Computed values

[ωB97M-V/SMD//B3LYP-D4] the intermediate in the aqueous oxidation of the Ge-Ge bond of Ge(GeH3)(OH)F-GeH3 (a cluster model of germanium) by H2O2, 3 further explicit waters, etchant at 1 mol/L, multistep oxidation; at this point: adduct: Wiberg bond order between the central Ge and the leaving Ge = 0.91, intrinsic atomic orbital partial charge on the central germanium atom = 0.96 e, IAO partial charge of the leaving germanium atom = 0.24 e